Calculated properties

Within HSE06, interstitial Cl in C (Fd-3m) (charge -1) (remark: from a small supercell, whose images affect the defect strongly) is found to have a smallest eigenvalue of the on-site force-constant matrix of Cl of 16.5 eV/Å², a Cl self-force constant in the principal direction of intermediate stiffness of 53.3 eV/Å² and a maximum principal value of the onsite force-constant tensor Φii of the chlorine atom of 96.5 eV/Å².
Within PBEsol, interstitial Cl in wurtzite AlN (P63mc) (charge +1) is found to have a smallest eigenvalue of the on-site force-constant matrix of Cl of 4.1 eV/Å², a Cl self-force constant in the principal direction of intermediate stiffness of 18.0 eV/Å² and a maximum principal value of the onsite force-constant tensor Φii of the chlorine atom of 35.9 eV/Å².